Calculated properties

| Formula | Symmetry | Case | Functional | Remark | Result |
|---|---|---|---|---|---|
| alpha-quartz SiO2 | - | B–Ga defect pair (B_Si–Ga_Si), charge -1, spin 1/2, about C1 symmetry, nucleus: B with 4 O at 1.43 to 1.53 Å, part of the defect, 1.53 Å from the atom with the most spin | DFT-HSE06 | in a test radical the isotropic part was over 25% off the all-electron value | smallest-magnitude principal value of the ¹¹B hyperfine tensor -10.3 MHz; intermediate-magnitude principal value of the ¹¹B hyperfine tensor -19.2 MHz; largest-magnitude principal value of A(¹¹B) -21.1 MHz; core-polarization contribution to the ¹¹B isotropic hyperfine coupling constant 1.89 MHz |
| Sb-substituted polar orthorhombic ZrO2 with Sb on 18.8% of cation sites and 4.69% of the O sites vacant to compensate it | - | stress-free, one quasi-random Zr26Sb6O61 cell, single domain, axis 1 the long one and 3 along the polarization as counted from fluorite | DFT (LDA) | not checked against measurements; uncertain, as one strain is very soft | piezoelectric charge constant d33 -1.8 pm/V; piezoelectric charge constant d31 -2.0 pm/V; piezoelectric charge constant d32 -2.9 pm/V; piezoelectric charge constant d15 -4.1 pm/V; piezoelectric charge constant d24 7.1 pm/V |
| the gas-phase reaction Hf(NMe2)4(AsH3) → Hf(NMe2)4 + AsH3 | - | - | ωB97M(2)//PBE0-D3(BJ) | not checked against measurements; a ligand is only loosely held | bond dissociation enthalpy, ΔH_298 13.4 kJ/mol |
| amorphous phase of In-Ga-Zn-O with 4:2:3 cation stoichiometry | - | Ga atom (bonded to 5 O at 1.86 to 2.14 Å), defect-free, quenched sample 3 | r2SCAN with semicore states | such values missed their lab check; a learned potential made the glass | nuclear quadrupole coupling constant C_Q of ⁷¹Ga -20.0 MHz |
| wurtzite Al0.75Sc0.25N with La on 8.33% of the cation sites | - | (0001) film at -2% biaxial strain, one quasi-random Al32Sc12La4N48 cell, single domain | DFT-r2SCAN | not checked against measurements | piezoelectric constant e33 1.82 C/m²; piezoelectric constant e31 -0.70 C/m²; piezoelectric constant e15 -0.57 C/m²; e31,eff of a substrate-clamped thin film -1.53 C/m² |
| an O vacancy with added 2 F near the interface of amorphous HfO2 on amorphous InGaZn4O7 | - | 0.9 Å into the amorphous InGaZn4O7 from interface 2 | DFT-HSE06 | one site in one model; shallow levels aren't counted | charge state stable throughout the band gap of amorphous InGaZn4O7 0.00 e |
| YNiP | P63/mmc | r2SCAN structure | DFT-HSE06 | - | ρ₀λ product along a (constant mean free path approximation) 18.0 ×10⁻¹⁶ Ω m²; c-axis ρ₀λ figure of merit in the constant-mean-free-path approximation 20.3 ×10⁻¹⁶ Ω m²; ρλ product (constant mean free path, from the direction-averaged conductivity) 18.7 ×10⁻¹⁶ Ω m² |
| LuAu3Al7 | R-3c | r2SCAN structure | DFT-r2SCAN | - | ⟨vF⟩ 7.23 ×10⁵ m/s |
| bare AlN (10-10) substrate | - | C atom (in C3H9Si; bonded to 3 H and Si, and to Al of the surface) of reacted SiMe3Cl (split into C3H9Si (on Al and N) and Cl (on Al)), coverage 1.08 per nm² | PBEsol ΔSCF on r2SCAN+rVV10 geometries | its lab check passed, but had no case like this; other products may be lower | C 1s XPS peak position on a binding-energy scale zeroed at the adsorbate-free surface's vacuum level and calibrated with one measured line 289.77 eV |
| NiSi | Pnma | (111) slab, outer planes as cut: Ni/Si/Ni/Si at depths of 0.0/0.7/1.0/1.1 Å, axes: 5.2 × 3.4 × 5.6 Å | RPBE//rev-vdW-DF2 | not checked against measurements | specific surface energy 1.45 J/m² |
| HfZrO4 | Pc | Si–Si defect pair (Si_Hf–Si_Hf), polar orthorhombic phase, Hf and Zr in alternate (001) planes, charge 0 | DFT-r2SCAN | such values missed their lab check | initial-state ΔBE(O 1s) vs. defect-free crystal (single atom at r = 1.1 Å from defect center) -0.37 eV; initial-state ΔBE(O 1s) vs. defect-free crystal (single atom at r = 1.7 Å from defect center) -0.59 eV; initial-state ΔBE(O 1s) vs. defect-free crystal (single atom at r = 2.1 Å from defect center) -0.19 eV; initial-state ΔBE(O 1s) vs. defect-free crystal (single atom at r = 2.4 Å from defect center) 0.08 eV; initial-state O 1s core-level binding energy shift relative to pristine bulk for an atom 2.7 Å from the defect center (3rd highest value among 3 inequivalent site types at that distance) -0.15 eV; initial-state O 1s core-level shift (ΔBE) from pristine bulk for one atom in the shell 2.7 Å from the defect center, ranked 2nd of the shell's 3 site classes by decreasing value 0.17 eV |
| amorphous In-Ga-O with In:Ga = 2:1 | - | Ga atom (with a share of the trapped electrons; neighbours O at 1.88, 1.95 and 1.98 Å; nearest metal In at 2.60 Å; 2.37 Å from the defect) at interstitial H (charge -1; as a hydroxyl; nearest metals Ga at 2.4 Å, In at 2.7 Å, In at 2.8 Å, In at 2.8 Å and In at 3.2 Å) | r2SCAN ΔSCF | not checked against measurements; a learned potential made the glass; it may ionize in a larger cell; metals trap two of the electrons, and in HSE06 such forms are almost never as stable as charge +1; without the cell's charged background, about 0.2 eV higher per unit of positive charge | Ga 2p core-level binding energy shift relative to the Ga average in the defect-free film -0.38 eV |
| polar orthorhombic (Pca21) Hf0.5Zr0.5O2 with Be on 3.12% of the cation sites and compensating vacancies on 1.56% of the O sites | - | (001) film at +2% biaxial strain, one quasi-random Zr16Hf15BeO63 cell | DFT-PBEsol | not checked against measurements | mean static relative permittivity at constant strain 26.4; film k value (static, out-of-plane, fixed strain) 26.9; mean electronic dielectric constant 5.21; static dielectric constant along the long a axis at fixed strain 22.0; low-frequency dielectric constant along [010], clamped cell 30.1; ε33^S (static, polar axis c) 26.9 |
| dissociation of adsorbed CH3C(CH)O into CH3CCH* and O* on Si-terminated CoSi2(111) | - | - | harmonic transition-state theory on rev-vdW-DF2 | this method missed its lab check on barriers | log₁₀ of the forward rate constant kf (s⁻¹) at 200 °C -0.9; log₁₀ of the forward rate constant kf (s⁻¹) at 300 °C 1.5; log₁₀ of the forward rate constant kf (s⁻¹) at 400 °C 3.1; log10 of the reverse rate coefficient in s⁻¹ per surface site at 300 °C, for unit coverages of the reacting species 2.8 |
| a-InGaZnO4 at a low density of 5.24 g/cm³ | - | O atom (bonded to 2 In and 1 Ga at 1.89 to 2.22 Å), defect-free, quenched sample 1 | r2SCAN with semicore states | such values missed their lab check; a learned potential made the glass | ¹⁷O quadrupole coupling C_Q (eQV_zz/h) 5.33 MHz |
| free pair of neutral sodium and xenon atoms | - | lowest electronic state found, head-on collision, by centre-of-mass energy | scalar-relativistic r2SCAN | not checked against measurements | distance of closest approach at 1 eV 2.447 Å; distance of closest approach at 3 eV 2.102 Å; distance of closest approach at 10 eV 1.726 Å; distance of closest approach at 30 eV 1.367 Å; distance of closest approach at 100 eV 1.019 Å; distance of closest approach at 300 eV 0.772 Å |